With PBE, we obtain for NbTiN2 (P4/mmm) (biaxially strained by -0.75% in the (001) plane) a strain component in the direction normal to (001) of 0.387 %.
Calculations on Pb2ZrTiO6 (P4mm) (-0.5% biaxial strain in the (001) plane) with LDA yield a strain component in the direction normal to (001) of 0.707 %.
With PBEsol, we obtain for Ga2InN3 (I-4m2) (biaxially strained by -2% in the (001) plane) a strain component in the direction normal to (001) of 2.230 %.
With r2SCAN, we obtain for CrO (chromous oxide) (P4_2/mmc) (biaxially strained by +0.8% in the (001) plane) a strain component in the direction normal to (001) of -0.586 %.
Calculations on FeLiCs4Br8 (P4/mmm) (biaxially strained by +4.5% in the (001) plane) with PBEsol yield a strain component in the direction normal to (001) of -3.518 %.
With r2SCAN, we obtain for CsCl-type AuLu (biaxially strained by +2% in the (001) plane) (remark: doubtful) a strain component in the direction normal to (001) of -2.580 %.
Calculations on Hg3ZnTe4 (P-4m2) (-1.2% biaxial strain in the (001) plane) with LDA yield a strain component in the direction normal to (001) of 1.600 %.
Calculations on ZrHfO4 (P-4m2) (-1% biaxial strain in the (001) plane) with PBE yield a strain component in the direction normal to (001) of 0.442 %.
With PBE, we obtain for Al2NiRu (P4/mmm) (biaxially strained by +1.5% in the (001) plane) a strain component in the direction normal to (001) of -1.063 %.
With PBEsol, we obtain for Ti3Ta2Ru4Cu (P4mm) (+1.6% biaxial strain in the (001) plane) a strain component in the direction normal to (001) of -1.531 %.
With PBEsol, we obtain for Co2ZrSi2 (I4/mmm) (+1.5% biaxial strain in the (001) plane) a strain component in the direction normal to (001) of -1.168 %.
With rev-vdW-DF2, we obtain for Fe3CoTe4 (P-4m2) (-3% biaxial strain in the (001) plane) a strain component in the direction normal to (001) of 3.250 %.
With PBEsol, we obtain for Ni6PdFe (P4/mmm) (biaxially strained by +3% in the (001) plane) a strain component in the direction normal to (001) of -3.677 %.
With PBEsol, we obtain for PtMn3 (P-4m2) (biaxially strained by -0.75% in the (001) plane) a strain component in the direction normal to (001) of 0.586 %.
With PBEsol, we obtain for In5As3Sb2 (I-4m2) (-2.4% biaxial strain in the (001) plane) a strain component in the direction normal to (001) of 2.660 %.
Calculations on Ni2SrAs2 (I4/mmm) (biaxially strained by +3% in the (001) plane) with PBE yield a strain component in the direction normal to (001) of -4.556 %.
Calculations on Ru4NbTaTi2 (P4/mmm) (biaxially strained by +2.4% in the (001) plane) with PBEsol yield a strain component in the direction normal to (001) of -3.084 %.
Calculations on BaSrZr2O6 (P4/mmm) (+1% biaxial strain in the (001) plane) with PBEsol yield a strain component in the direction normal to (001) of -0.460 %.
With PBE, we obtain for Cs2ClBr (P4mm) (biaxially strained by -0.5% in the (001) plane) a strain component in the direction normal to (001) of 0.187 %.
Calculations on SnPbBa2O6 (P4/mmm) (biaxially strained by -1.5% in the (001) plane) with PBE yield a strain component in the direction normal to (001) of 0.818 %.
With r2SCAN, we obtain for Co6NbTi (P4/mmm) (biaxially strained by +0.75% in the (001) plane) a strain component in the direction normal to (001) of -0.756 %.
Calculations on Fe2Co3Ni3 (P-4m2) (+0.75% biaxial strain in the (001) plane) with PBEsol yield a strain component in the direction normal to (001) of -0.919 %.
Calculations on BaSrTi2O6 (BST 50/50) (P4/mmm) (biaxially strained by -0.75% in the (001) plane) with LDA yield a strain component in the direction normal to (001) of 0.490 %.
With PBEsol, we obtain for TiZrLi4Si2O10 (P4mm) (biaxially strained by +1.2% in the (001) plane) a strain component in the direction normal to (001) of -1.609 %.